{"compound": "Mo3Pd13", "space_group": "Amm2, no. 38", "system": "Pt-for-Pd substitution (PtPd) (site 1 of 7), 1 in 26", "method": "OFR2", "average DOS within approximately ±0.4 eV of the Fermi level [states/eV per atom]": 0.926}
{"compound": "Ta2Ru3Pd3", "space_group": "Pmmm", "system": "Pt substituting for Pd (next to 2 Pd, 6 Ru and 4 Ta), 1 in 12", "method": "DFT (r2SCAN)", "average DOS within approximately ±0.4 eV of the Fermi level [states/eV per atom]": 0.661}
{"compound": "Y5Si3", "space_group": "P63/mcm, no. 193", "method": "rMS-RPBEl", "average DOS within approximately ±0.4 eV of the Fermi level [states/eV per atom]": 0.586}
{"compound": "1T-silicon ditelluride", "space_group": "P-3m1, no. 164", "system": "Ru-for-Si substitution (RuSi), 1 in 9", "method": "DFT (r2SCAN)", "average DOS within approximately ±0.4 eV of the Fermi level [states/eV per atom]": 0.487}
{"compound": "SrCaRu2Pb4O12", "space_group": "P-1", "method": "DFT (r2SCAN)", "average DOS within approximately ±0.4 eV of the Fermi level [states/eV per atom]": 0.211, "spin polarization near E_F [%]": 72.54, "highest spin magnetic moment among all atomic sites [Bohr magnetons]": 1.627, "energy relative to the composition-weighted average of SrRuPb2O6 and CaRuPb2O6 in their P21/c forms [meV per atom]": 7.191}
{"compound": "TiTaMoAl", "space_group": "P4mm", "system": "Nb substituting for Ta, 1 in 8", "method": "hybrid DFT (HSE06)", "average DOS within approximately ±0.4 eV of the Fermi level [states/eV per atom]": 0.381}
{"compound": "Mo6CoPt", "space_group": "P4/mmm, no. 123", "system": "neutral vacancy on the Co sublattice (VCo), 32-atom cell", "method": "hybrid DFT (HSE06)", "average DOS within approximately ±0.4 eV of the Fermi level [states/eV per atom]": 0.613, "spin polarization near E_F [%]": -3.74, "net μ_spin per cell [Bohr magnetons]": 6.162, "highest spin magnetic moment among all atomic sites [Bohr magnetons]": 1.988}
{"compound": "Ni3Sn7", "space_group": "Im-3m, no. 229", "system": "neutral antisite Sn on the Ni sublattice (SnNi), 40-atom cell", "method": "r²SCAN+rVV10", "remark": "doubtful", "average DOS within approximately ±0.4 eV of the Fermi level [states/eV per atom]": 0.446}